DFT results

Task: estimate the r2SCAN-D4//ωB97X-D3(BJ) result for the gas-phase abstraction Ir(Me-amd)(CO)2 + Cl → Ir(CH3NC(CH2)NCH3)(CO)2 + HCl (Me-amd: N,N'-dimethylacetamidinate) (remark: the same calculation in ωB97M-V missed its lab check on activation energies; the saddle lies below the separated products).
Answer: enthalpic barrier at 298 K from infinitely separated reactants along the doublet reaction path -67.5 kJ/mol

Q: What does r2SCAN ΔSCF give for a metal with a share of the trapped electrons at interstitial H (charge -1; with two electrons trapped on metals) in amorphous In-Zn mixed oxide with a molar In-to-Zn ratio of 1:1 (remark: not checked against measurements; a learned potential made the glass; most sites may ionize in a larger cell; most sites include a lasting rearrangement of the glass; most sites are probably less stable than at charge +1)?
A: The 1σ of the Zn 2p CLS (N = 13 sites with Zn as that atom) is 0.22 eV.